At the DFT (PBEsol) level, the α-CuInSe$_{2}$ (110) surface (8.2 Å film) shows a conduction band minimum below the vacuum level of 4.38 eV. Experimentally, CuInSe2 (chalcopyrite, I-42d) has an electron affinity of 4.58 eV (300 K).